Computed values

Crystal, Symmetry, System, Method, Result
ScNbS2Se2, P3m1, "Cl substituting for Se (next to 3 Sc), 12.5% Cl", PBE+D3(BJ), density of states N(E) averaged over approximately EF ± 0.4 eV 0.613 states/eV per atom
Co₂Pd, "I4/mmm, tetragonal", -, LDA, density of states N(E) averaged over approximately EF ± 0.4 eV 1.130 states/eV per atom; spin polarization around the Fermi energy -56.48 %; max. atomic spin moment ms 1.746 Bohr magnetons
Sn3Si3C2Ge4, Pmm2, "As substituting for Ge (site 4 of 4), 25% As", PBE, density of states N(E) averaged over approximately EF ± 0.4 eV 0.296 states/eV per atom
C₈TaTi₆W, "P2/m, monoclinic", -, revTPSS, density of states N(E) averaged over approximately EF ± 0.4 eV 0.257 states/eV per atom